Compound	Space group	Case	Method	Remark	Surface energy γ [J/m^2]
SnSc₃N(100) surface	Pm3̄m	-	DFT-r2SCAN	-	1.19
LiMg2InTe4	I-42m	(103) surface	r2SCAN+rVV10	-	0.56
Sc3Tc	P63/mmc	(11-21) surface	DFT-r2SCAN	perhaps lowered by a distortion	1.21
Zr₃Y₂Si₄(113) surface	P4₁2₁2	-	DFT-r2SCAN	-	1.83
TaRuSr₂O₆(111) surface	P4/mmm	-	DFT-r2SCAN	-	1.25
Al₂Fe₈Si(201̄) surface	C2/m	-	DFT-r2SCAN	-	2.09
Ti₂Ca₃O₇(001) surface	Cmc2₁	-	r2SCAN+rVV10	-	1.32
HfIn₂S₃(102̄) surface	P2₁/m	-	r2SCAN+rVV10	-	0.26